Computed values

| compound | system | method | remark | result |
|---|---|---|---|---|
| surface reaction Ru(CH3C(CH)C(CH2)CH3)(CO)3* = Ru(CO)3* + CH3C(CH)C(CH2)CH3* at Ru(0001) | - | harmonic transition-state theory on r²SCAN+rVV10//rev-vdW-DF2 | the same calculation in rev-vdW-DF2 missed its lab check on barriers | log10(k_1/s⁻¹), forward step, T = 200 °C 11.4; log10(k_1/s⁻¹), forward step, T = 300 °C 11.6; log10(k_1/s⁻¹), forward step, T = 400 °C 11.8; log10 of the reverse rate constant in s⁻¹ at 300 °C, per site at unit coverages 6.3 |
| amorphous Si3N4 surface with 4.3 NH2 nm⁻² and 4.3 NH nm⁻² | reaction [C5H9O2]* + HfCl4 → Cl* + [C5H9O2]HfCl3 at a full inhibitor layer of pivalic acid (bound by tBuCOOH + NH2* → C5H9O2* + NH3; 3.4 per nm²), slab cell with a surface area of 1.16 nm² | ωB97M-V//r²SCAN+rVV10 | not checked against measurements; from a constrained structure, not a true saddle; its edge-sharing tetrahedra may be unusually reactive; one patch of a glass that a learned potential made; the slab has a lower form | E_TS − E(separated reactants) 3.16 eV; transition-state energy relative to the adsorbed state 3.60 eV |
| insertion channel of the gas-phase SiF2 + NbBr5 reaction leading to Nb(SiBrF2)Br4 | - | ωB97M-V//ωB97X-D3(BJ) | this method missed its lab check on transition metals' reaction enthalpies | enthalpy change from reactants to products at 298 K -131.4 kJ mol⁻¹; reaction free energy ΔG at 100 °C and 1 bar -66.8 kJ mol⁻¹; reaction free energy ΔG at 200 °C and 1 bar -48.8 kJ mol⁻¹; reaction free energy ΔG at 300 °C and 1 bar -30.9 kJ mol⁻¹; reaction free energy ΔG at 400 °C and 1 bar -13.0 kJ mol⁻¹ |
| HfO2/SiO2/strained-Si0.75Ge0.25(001) stack (Si in-plane lattice parameter) | Ge atom (bonded to 4 Si at 2.38 to 2.39 Å; 7.3 Å into the Si0.75Ge0.25 from the Si0.75Ge0.25/SiO2 interface at the channel's lower face) in a stack | DFT-HSE06 | one small model of the interface; the alloy is an ordered stand-in | ground-state intrinsic atomic orbital (IAO) charge on the germanium atom -0.09 e |
| amorphous multicomponent oxide with In, Ga and Zn cations in a mole ratio of 10:1:1 | Zn atom (bonded to 4 O; to 5 O without the defect; 2.27 Å from the defect) at an O vacancy (charge +2; the missing O was bonded to 3 In and 1 Zn; nearest metals Zn at 2.3 Å, In at 2.3 Å, In at 2.4 Å, In at 2.7 Å and Zn at 3.1 Å) | LAK on r²SCAN geometries | such values missed their lab check; a learned potential made the glass | ⁶⁷Zn NQCC (C_Q) 23.4 MHz |
| bare Mo(110) | reaction HfCp(OMe)3 → C8H13HfO3* + H* (by C-H scission; HfCp(OMe)3 = (cyclopentadienyl)trimethoxohafnium), 1.12 nm² cell, gas at 10 Pa | transition-state theory on optB88-vdW//r²SCAN+rVV10 | r2SCAN+rVV10 missed its lab check on sticking probabilities | common logarithm of the net per-site reaction rate in s⁻¹ at 150 °C, competition from other reactions ignored 4.1; common logarithm of the net per-site reaction rate in s⁻¹ at 250 °C, competition from other reactions ignored 4.1; common logarithm of the net per-site reaction rate in s⁻¹ at 350 °C, competition from other reactions ignored 4.1; common logarithm of the net per-site reaction rate in s⁻¹ at 450 °C, competition from other reactions ignored 4.0 |
| Si (silicon) | N–B defect pair (N_Si–B_Si), charge -1, spin 1/2, about C3v symmetry, nucleus: Si with 4 Si at 2.35 to 2.36 Å, 3.42 Å from the atom with the most spin, mean of 3 alike | DFT-HSE06 | sensitive to the k-mesh | spin density integrated over the atom's Voronoi cell 0.031 electrons; atomic s spin population ρ_s (PAW sphere) 0.006 electrons; PAW-sphere p spin population of the atom 0.006 electrons; d contribution to the site's PAW-sphere spin magnetisation 0.001 electrons |
| gaseous Bi(NMe2)3 | name: tris(dimethylamido)bismuth | ωB97M-V without VV10//ωB97X-D3(BJ) | - | magnitude of the dipole moment 1.22 D |